DFT results

According to r²SCAN, VNi5 (C2/m) has a log-log slope of magnetic moment versus volume of 17.8 and a bulk modulus −V(∂P/∂V) of 229 GPa. According to r²SCAN, Mn$_{3}$RhSe$_{6}$ (R3) has a log-log slope of magnetic moment versus volume of 0.59 and a bulk modulus −V(∂P/∂V) of 76.2 GPa. At the r²SCAN level, Ti$_{6}$RhGa (Amm2) shows a log-log slope of magnetic moment versus volume of 2.01 and a bulk modulus −V(∂P/∂V) of 128 GPa. According to r²SCAN, Co3Ni (Pmm2) has a log-log slope of magnetic moment versus volume of 0.57 and a bulk modulus −V(∂P/∂V) of 224 GPa.